Calculated properties

We ran RPBE on O vacancy near the amorphous HfO2/amorphous InGaZnO4 interface (6.7 Å into the amorphous InGaZnO4 from interface 2, total charge 0, reaction: the O vacancy + H2 → 2 H on its cations) (remark: one path at one site in one model; may include a change elsewhere in the stack; the products have a lower arrangement; not checked against measurements) and found that its E_FS − E(site⁰) − E(H2, gas) is 0.95 eV.
When O vacancy near the amorphous SiO2/amorphous InGaZnO4 interface (6.3 Å into the amorphous InGaZnO4 from interface 2, total charge 0, reaction: the O vacancy + H2 → 2 H on its cations) is calculated with HISS (remark: one path at one site in one model; an end point may not be fully relaxed; the products have a lower arrangement; not checked against measurements), the E_FS − E(site⁰) − E(H2, gas) is 0.32 eV.
When O vacancy near the amorphous Al2O3/amorphous InGa3Zn2O8 interface (1.9 Å into the amorphous Al2O3 from interface 2, total charge 0, reaction: the O vacancy + H2 → 2 H on its cations) is calculated with r²SCAN (remark: one path at one site in one model; not checked against measurements), the E_FS − E(site⁰) − E(H2, gas) is -0.17 eV.
When O vacancy near the amorphous ZrO2/amorphous Al2O3 interface (0.1 Å into the amorphous Al2O3 from interface 1, total charge 0, reaction: the O vacancy + H2 → 2 H on its cations) is calculated with HSE (remark: one path at one site in one model; not checked against measurements), the E_FS − E(site⁰) − E(H2, gas) is -1.61 eV.
We ran HSE on oxygen vacancy near the Al2O3/Al0.25Ga0.75N(0001) interface (0.8 Å into the amorphous Al2O3 from interface 1, the Ga face, (0001), of Al0.25Ga0.75N against Al2O3, total charge 0, reaction: the O vacancy + H2 → 2 H on its cations) (remark: one path at one site in one model; an end point may not be fully relaxed; the path dips below its end; the products have a lower arrangement; not checked against measurements) and found that its E_FS − E(site⁰) − E(H2, gas) is 0.65 eV.
When an O vacancy near the o-Hf0.5Zr0.5O2(100)/a-Al2O3 interface (0.7 Å into the amorphous Al2O3 from interface 1, total charge 0, reaction: the O vacancy + H2 → 2 H on its cations) is calculated with r²SCAN+rVV10 (remark: one path at one site in one model; may include a change elsewhere in the stack; not checked against measurements), the E_FS − E(site⁰) − E(H2, gas) is -1.39 eV.
We ran RPBE on an O vacancy near the o-HfO2(100)/a-SiO2 interface (0.7 Å into the orthorhombic HfO2 from interface 1, total charge 0, reaction: among the atoms of the O vacancy + H2, a step that breaks O-Si and forms Hf-O and Hf-H) (remark: one path at one site in one model; not checked against measurements) and found that its E_FS − E(site⁰) − E(H2, gas) is -0.89 eV.
When a regular Ga-O bond near the interface of amorphous HfO2 on amorphous InGaZn4O7 (2.1 Å into the amorphous InGaZn4O7 from interface 1, total charge 0, reaction: Ga-O + H2 → Ga-H + H-O) is calculated with r²SCAN (remark: one path at one site in one model; the products have a lower arrangement; not checked against measurements), the E_FS − E(site⁰) − E(H2, gas) is 1.03 eV.
We ran HSE on an O vacancy near the o-Hf0.5Zr0.5O2(100)/a-SiO2 interface (0.7 Å into the orthorhombic Hf0.5Zr0.5O2 from interface 1, total charge 0, reaction: the O vacancy + H2 → 2 H on its cations) (remark: one path at one site in one model; the H2 is bound to the site; not checked against measurements) and found that its E_FS − E(site⁰) − E(H2, gas) is -1.31 eV.
When an O vacancy near the a-Al2O3/c-In2O3(001) (bixbyite) interface (1.9 Å into the amorphous Al2O3 from interface 1, total charge 0, reaction: the O vacancy + H2 → 2 H on its cations) is calculated with HISS (remark: one path at one site in one model; not checked against measurements), the E_FS − E(site⁰) − E(H2, gas) is -0.46 eV.
When an O vacancy near the interface of amorphous HfO2 on amorphous In2O3 (1.0 Å into the amorphous HfO2 from interface 1, total charge 0, reaction: the O vacancy + H2 → 2 H on its cations) is calculated with r²SCAN (remark: one path at one site in one model; an end point may not be fully relaxed; may include a change elsewhere in the stack; the path dips below its end; not checked against measurements), the E_FS − E(site⁰) − E(H2, gas) is -0.07 eV.
We ran HSE on non-defect Al-O bond near the interface of a-In3GaZn2O8 covered by a-Al2O3 (2.8 Å into the amorphous Al2O3 from interface 2, total charge 0, reaction: Al-O + H2 → Al-H + H-O) (remark: one path at one site in one model; the products have a lower arrangement; not checked against measurements) and found that its E_FS − E(site⁰) − E(H2, gas) is 1.88 eV.